With LAK on r2SCAN geometries, we obtain for an O atom (bonded to 3 Ga; 3.63 Å from the defect) at interstitial H (charge +1; as a hydroxyl; nearest metals Ga at 2.4 Å, Ga at 2.4 Å, Ga at 2.6 Å, Ga at 2.7 Å and Ga at 3.4 Å) in Ga2O3 (amorphous) (remark: such values missed their lab check; a learned potential made the glass) an oxygen-17 quadrupolar coupling C_Q of 6.72 MHz.
With LAK on r2SCAN geometries, we obtain for an O atom (bonded to 1 Ga and 2 Zn; 2.94 Å from the defect) at an O vacancy holding two H (charge +2; as one H on metal and a hydroxyl; the missing O was bonded to 1 Ga and 3 Zn; nearest metals Ga at 1.7 Å, Zn at 2.3 Å, Zn at 2.8 Å, Zn at 3.0 Å and Zn at 3.4 Å) in amorphous Ga-Zn oxide (Ga:Zn = 1:2) (remark: such values missed their lab check; a learned potential made the glass) an oxygen-17 quadrupolar coupling C_Q of 4.35 MHz.
With LAK on r2SCAN geometries, we obtain for an O atom (bonded to 1 In, 1 Ga and 1 Zn; 2.86 Å from the defect) at an O vacancy with one H 2.4 Å away (charge -1; as H on metal; the missing O was bonded to 3 In and 1 Ga; the metals nearest to the vacant site are Ga at 1.4 Å, In at 1.9 Å, In at 2.1 Å, In at 2.5 Å and Ga at 3.4 Å) in InGaZnO4 (amorphous) (remark: such values missed their lab check; a learned potential made the glass; it may ionize in a larger cell; metals trap two of the electrons, and in HSE06 such forms are almost never as stable as charge +1) an oxygen-17 quadrupolar coupling C_Q of 4.94 MHz.
Calculations on an O atom (bonded to 2 Ga and 1 Zn; 2.68 Å from the defect) at interstitial H (charge -1; as H on metal; nearest metals Ga at 1.6 Å, Zn at 2.1 Å, Ga at 2.9 Å, Zn at 3.0 Å and Zn at 3.3 Å) in amorphous Ga-Zn oxide (Ga:Zn = 1:1) with r²SCAN (remark: such values missed their lab check; a learned potential made the glass; usually not the lowest form at this charge) yield an oxygen-17 quadrupolar coupling C_Q of 6.34 MHz and an EFG tensor asymmetry of 0.46.
Calculations on an O atom (bonded to 2 In and 1 Ga; 2.74 Å from the defect) at an O vacancy (charge +2; the missing O was bonded to 3 In and 1 Ga; nearest metals In at 2.3 Å, In at 2.3 Å, Ga at 2.5 Å, In at 2.9 Å and Ga at 3.6 Å) in amorphous oxide of In and Ga in the atomic ratio 1:2 with r²SCAN (remark: such values missed their lab check; a learned potential made the glass; includes a lasting rearrangement of the glass) yield an oxygen-17 quadrupolar coupling C_Q of 5.80 MHz and an EFG tensor asymmetry of 0.33.
Calculations on an O atom (bonded to 3 Ga; 1.57 Å from the defect) at interstitial H (charge +1; as a hydroxyl; nearest metals Ga at 2.4 Å, Ga at 2.5 Å, Ga at 2.6 Å, In at 2.8 Å and Ga at 2.8 Å) in amorphous oxide of In and Ga in the atomic ratio 1:5 with HSE06 on r2SCAN geometries (remark: such values missed their lab check; a learned potential made the glass) yield an oxygen-17 quadrupolar coupling C_Q of 4.48 MHz.
Calculations on an O atom (bonded to 3 In and 1 Ga; 3.63 Å from the defect) at interstitial H (charge -1; as a hydroxyl; nearest metals Ga at 2.5 Å, In at 2.6 Å, In at 2.6 Å, Ga at 2.6 Å and In at 3.1 Å) in a-In–Ga–Zn–O with cation ratio In:Ga:Zn = 3:1:1 with r²SCAN (remark: such values missed their lab check; a learned potential made the glass; metals trap two of the electrons, and in HSE06 such forms are almost never as stable as charge +1) yield an oxygen-17 quadrupolar coupling C_Q of 4.02 MHz and an EFG tensor asymmetry of 0.53.
Calculations on an O atom (bonded to 1 In and 2 Zn at 1.91 to 2.12 Å) in a-In–Ga–Zn–O with cation ratio In:Ga:Zn = 4:1:1 (defect-free, quenched sample 6) with LAK on r2SCAN geometries (remark: such values missed their lab check; a learned potential made the glass) yield an oxygen-17 quadrupolar coupling C_Q of 4.82 MHz.